Compound  Symmetry  Case  Functional  Remark  top zone-centre optical mode [cm^-1]
Al2NiRh  Fm-3m, no. 225  -  PET-OMAD-S (machine-learned potential)  without LO-TO splitting  330
HfCaN2  R-3m, no. 166  -  r²SCAN  without LO-TO splitting  637
NaO2Cl  C2/c, no. 15  +1% uniaxial strain along [001]  r2SCAN+D3(BJ)  without LO-TO splitting  843
1T-tantalum diselenide  P-3m1, no. 164  +0.8% uniaxial strain along [11-20]  r2SCAN+D3(BJ)  without LO-TO splitting  267
VTiZr4N6  P3m1, no. 156  -  PBEsol  without LO-TO splitting  567
ZnCuAgGeS4  I-4, no. 82  -  PBEsol  without LO-TO splitting  362
AuBO2  C2/m  on the lattice of AgBO2  HSE12s  without LO-TO splitting  1274
Zn2Mg3Se5  I-4m2, no. 119  -  r2SCAN+D3(BJ)  without LO-TO splitting  351
YCo2P2  I4/mmm  -2.4% biaxial strain in the (100) plane  SevenNet-l3i5 (machine-learned potential)  without LO-TO splitting  407
marcasite-type ruthenium diantimonide  -  -  PET-OMAD-S (machine-learned potential)  without LO-TO splitting  241
VZnAgO4  I-4, no. 82  +1.6% biaxial strain in the (100) plane, other dimensions held  PBEsol  without LO-TO splitting  822
Au6Nb2Ta  R-3m, no. 166  at 4 GPa  PET-MAD-S 1.6 (machine-learned potential)  without LO-TO splitting  199
Zn3HgS3Se  P3m1, no. 156  -  PET-OMAD-S (machine-learned potential)  without LO-TO splitting  331
Hg2Li2PSb  R3m, no. 160  -1% uniaxial strain along [1-100]  PET-MAD-S 1.6 (machine-learned potential)  without LO-TO splitting  305
CoIrMnGe  F-43m, no. 216  at 6 GPa  r²SCAN  without LO-TO splitting  269
ZrRuFeSi  F-43m  -  PBEsol  without LO-TO splitting  277
AlSc2Mg  Fm-3m, no. 225  -  SG4  without LO-TO splitting  285
In2LuTe2S2  Cm, no. 8  -  r²SCAN  without LO-TO splitting  241
LuOBr  P4/nmm  -  PBEsol  without LO-TO splitting  575
Sn3SSe5  P3m1  -  r2SCAN+rVV10  without LO-TO splitting  315
CdMgGe2P3As  P1, no. 1  +3% uniaxial strain along [010]  PBEsol  without LO-TO splitting  369
In2PBi  I-42d, no. 122  on the lattice of In2AsBi  PET-OMAD-S (machine-learned potential)  without LO-TO splitting  274
AlSc2Hf  P4/mmm  -  HSE06  without LO-TO splitting  268
Zn4MoZr  F-43m, no. 216  +1% biaxial strain in the (111) plane  PET-OMat-S (machine-learned potential)  without LO-TO splitting  305